DFT results

crystal  symmetry  system  method  remark  result
Mg2Ir5B2As  P4/mbm  -  HSE06  -  density of electronic states g(E) within roughly 0.4 eV on either side of the Fermi level 0.189 states/eV per atom
C15 PuPt₂  -  neutral Pt-on-Pu antisite, 24-atom simulation cell  MS1  -  density of electronic states g(E) within roughly 0.4 eV on either side of the Fermi level 1.954 states/eV per atom; spin polarization near the Fermi level 75.84 %; net spin magnetisation per cell 34.9 μ_B; largest atomic spin magnetic moment 5.163 μ_B
tetragonal VAgAl₂  #123  neutral Ag-on-vanadium antisite, 32-atom simulation cell  r²SCAN  -  density of electronic states g(E) within roughly 0.4 eV on either side of the Fermi level 0.397 states/eV per atom
monoclinic Ge₅Si₂C₉  #6  neutral C vacancy (site 8 of 9), 32-atom simulation cell  PBEsol  -  density of electronic states g(E) within roughly 0.4 eV on either side of the Fermi level 0.194 states/eV per atom
LaAuN  P4/nmm  -  SCAN  -  density of electronic states g(E) within roughly 0.4 eV on either side of the Fermi level 0.301 states/eV per atom
monoclinic Zr₂PdGe₂  #12  -  vdW-DF3-opt1  -  density of electronic states g(E) within roughly 0.4 eV on either side of the Fermi level 0.496 states/eV per atom
PtAu2  P-3m1  -  r²SCAN  -  density of electronic states g(E) within roughly 0.4 eV on either side of the Fermi level 0.409 states/eV per atom
hexagonal Mg₁₄NbBi  #187  neutral Mg vacancy (next to 1 Bi, 10 Mg and 1 Nb), 48-atom simulation cell  r²SCAN+SOC  -  density of electronic states g(E) within roughly 0.4 eV on either side of the Fermi level 0.458 states/eV per atom
rhombohedral Ti₄VAl₂C₃  #160  Si-for-C substitution (site 2 of 3), sublattice concentration 1/12  r²SCAN+D3(BJ)  -  density of electronic states g(E) within roughly 0.4 eV on either side of the Fermi level 0.414 states/eV per atom
monoclinic Ti₂Se₃  #11  neutral Ti self-interstitial, 30-atom simulation cell  r²SCAN  -  density of electronic states g(E) within roughly 0.4 eV on either side of the Fermi level 0.722 states/eV per atom
A15 V₃Ir  -  -  HISS  -  density of electronic states g(E) within roughly 0.4 eV on either side of the Fermi level 0.366 states/eV per atom
orthorhombic Au₃Al  #69  -  HSE06  -  density of electronic states g(E) within roughly 0.4 eV on either side of the Fermi level 0.238 states/eV per atom
tetragonal TiAu₂Sn  #123  neutral Ti-on-Au antisite, 32-atom simulation cell  rev-vdW-DF2  -  density of electronic states g(E) within roughly 0.4 eV on either side of the Fermi level 0.760 states/eV per atom
Rb2NbBr4I2  I4/mmm  neutral I vacancy, 36-atom cell  BEEF-vdW  doubtful: a missing or small moment may come from starting with too little spin, or none  density of electronic states g(E) within roughly 0.4 eV on either side of the Fermi level 0.840 states/eV per atom
Hf2TaNb3N6  P3m1  Zr substituting for Hf (site 1 of 2), 1 in 8  r²SCAN+rVV10  -  density of electronic states g(E) within roughly 0.4 eV on either side of the Fermi level 0.251 states/eV per atom
monoclinic MgZr₃Pt₂PdIn₂  #8  neutral In-on-Zr antisite (13-fold site), 27-atom simulation cell  EV93  -  density of electronic states g(E) within roughly 0.4 eV on either side of the Fermi level 0.540 states/eV per atom
rhombohedral MnFe₂Ni₂  #166  -  HSE06  -  density of electronic states g(E) within roughly 0.4 eV on either side of the Fermi level 0.282 states/eV per atom; spin polarization near the Fermi level -14.71 %; largest atomic spin magnetic moment 4.026 μ_B
tetragonal FeCoPd₆  #123  Ni-for-Co substitution, sublattice concentration 1/4  PBEsol  -  density of electronic states g(E) within roughly 0.4 eV on either side of the Fermi level 1.232 states/eV per atom; spin polarization near the Fermi level -49.29 %; net spin magnetisation per cell 27.4 μ_B; largest atomic spin magnetic moment 3.209 μ_B
hexagonal Y₃Rh₃In₂  #193  Ag-for-In substitution, sublattice concentration 1/8  HISS  -  density of electronic states g(E) within roughly 0.4 eV on either side of the Fermi level 0.480 states/eV per atom
orthorhombic tungsten diphosphide  -  Ag-for-W substitution, 25% Ag doping  optB88-vdW  doubtful: the average over energy may be far from the value at the Fermi level itself, and can even change the other way  density of electronic states g(E) within roughly 0.4 eV on either side of the Fermi level 0.281 states/eV per atom
tetragonal Ti₂Pt₂Pd  #127  neutral H at an interstitial site, 30-atom simulation cell  HSE03  -  density of electronic states g(E) within roughly 0.4 eV on either side of the Fermi level 0.458 states/eV per atom
rhombohedral Sr₂PdZn  #160  neutral Pd-on-Zn antisite, 28-atom simulation cell  LDA  -  density of electronic states g(E) within roughly 0.4 eV on either side of the Fermi level 0.540 states/eV per atom
4H-niobium diselenide  -  -  BEEF-vdW  -  density of electronic states g(E) within roughly 0.4 eV on either side of the Fermi level 0.753 states/eV per atom
Pt6Ni5Al  C2/m  Ir substituting for Pt (next to 1 Al, 7 Ni and 4 Pt), 8.33% Ir  PBEsol  -  density of electronic states g(E) within roughly 0.4 eV on either side of the Fermi level 1.350 states/eV per atom; spin polarization near the Fermi level -23.17 %; net spin magnetisation per cell 7.122 μ_B; largest atomic spin magnetic moment 0.598 μ_B
tetragonal HfPd₉Bi₂  #123  -  HSE12s  -  density of electronic states g(E) within roughly 0.4 eV on either side of the Fermi level 0.382 states/eV per atom
tetragonal Nb₆WZn  #139  neutral Nb vacancy (8-fold site), 32-atom simulation cell  PBEsol  -  density of electronic states g(E) within roughly 0.4 eV on either side of the Fermi level 0.998 states/eV per atom
Sc5RuNi2  I4/mcm  neutral Ni vacancy, 32-atom cell  r²SCAN  -  density of electronic states g(E) within roughly 0.4 eV on either side of the Fermi level 0.861 states/eV per atom
hexagonal TiW₂NbSe₈  #187  Sb-for-W substitution, sublattice concentration 1/8  HSE06  doubtful: the cells may differ in a second way, such as a distortion that only some of them made, so their differences needn't come from the stated change  density of electronic states g(E) within roughly 0.4 eV on either side of the Fermi level 0.296 states/eV per atom
tetragonal Mg₂La₃Ag  #123  Zn-for-Ag substitution, sublattice concentration 1/4  v2-sregTM  -  density of electronic states g(E) within roughly 0.4 eV on either side of the Fermi level 1.079 states/eV per atom
monoclinic PdAgF₄  #15  S-for-F substitution (2-fold site), sublattice concentration 1/16  HSE06  -  density of electronic states g(E) within roughly 0.4 eV on either side of the Fermi level 0.220 states/eV per atom
orthorhombic ZrTiW₂Si₈  #21  -  AM05  -  density of electronic states g(E) within roughly 0.4 eV on either side of the Fermi level 0.317 states/eV per atom
Ag4Al3  I4mm  Si substituting for Al (site 1 of 3), 1 in 15  HSEsol  doubtful  density of electronic states g(E) within roughly 0.4 eV on either side of the Fermi level 0.283 states/eV per atom